Calculated properties

Q: What does DFT-r2SCAN give for Y2RhAgAl4 [Amm2]?
A: The density of electronic states g(E) within roughly 0.2 eV on either side of the Fermi level is 0.434 states/eV per atom.

Task: estimate the DFT (LDA) result for AlMoTi₂N₂ [Imm2] (P = 16 GPa).
Answer: density of electronic states g(E) within roughly 0.2 eV on either side of the Fermi level 0.595 states/eV per atom

Q: What does DFT-r2SCAN give for ordered Sn₀.₅Ge₀.₂₅Si₀.₂₅ [C2] (uniaxial strain ∥ [100]: +2.4%, transverse dimensions constant)?
A: The density of electronic states g(E) within roughly 0.2 eV on either side of the Fermi level is 0.011 states/eV per atom, the strain energy is 5.623 meV atom⁻¹ and the uniaxial stress σ (positive in tension) is 2.634 GPa.

Q: What does TM give for Cu₃Zn₅ [P4/mmm]?
A: The density of electronic states g(E) within roughly 0.2 eV on either side of the Fermi level is 0.228 states/eV per atom.

Q: What does r²SCAN+SOC give for AlAgPtPd [I4/mmm] (at the lattice parameters of PdPtAgGa)?
A: The density of electronic states g(E) within roughly 0.2 eV on either side of the Fermi level is 0.271 states/eV per atom.

Task: estimate the HISS result for GaRuGe [F4̄3m].
Answer: density of electronic states g(E) within roughly 0.2 eV on either side of the Fermi level 0.463 states/eV per atom and average band velocity magnitude at E_F 8.625 10⁵ m/s

Q: What does MS-PBEl give for CuRhMo₂ [Pmmm]?
A: The density of electronic states g(E) within roughly 0.2 eV on either side of the Fermi level is 0.636 states/eV per atom and the average band velocity magnitude at E_F is 4.685 10⁵ m/s.

Task: estimate the DFT-PBEsol result for GaB₄As₄Sb [Imm2] (at the lattice parameters of GaB₄P₄Sb).
Answer: density of electronic states g(E) within roughly 0.2 eV on either side of the Fermi level 0.039 states/eV per atom